Simulation summary

At the DFT-HSE06 level, monoclinic Ba2SiSe3S in P2_1 shows an enthalpy of mixing ΔH_mix from the P21/m end members Ba2SiSe4 and Ba2SiS4 of -4.845 meV atom⁻¹.

According to DFT-PBEsol, orthorhombic La2WN4(001) surface in Fddd (film thickness 16.4 Å) has a specific surface energy of 1.0 J m-2.